- cubic InP (space group F-43m), copper atom occupying an indium lattice site (Cu_{In}), charge -2, atom: P with 1 Cu at 2.30 Å and 3 In at 2.53 to 2.54 Å, 2.3 Å from the defect: r²SCAN ΔSCF (remark: such values missed their lab check, which had only other elements; one k-point can split like atoms by about 0.3 eV) P 2p binding energy shift with respect to the pristine bulk -0.73 eV, P 2p initial-state CLS vs. defect-free bulk -0.74 eV, core-hole screening component of the phosphorus 2p XPS chemical shift vs. the defect-free crystal 0.01 eV
- zinc-blende GaP, silicon atom occupying a phosphorus lattice site (Si_{P}), charge -1, atom: P with 4 Ga at 2.34 to 2.37 Å, 3.9 Å from the defect: HSE06 ΔSCF on r²SCAN geometries (remark: such values missed their lab check, which had only other elements; one k-point can split like atoms by about 0.3 eV) P 2p binding energy shift with respect to the pristine bulk -0.34 eV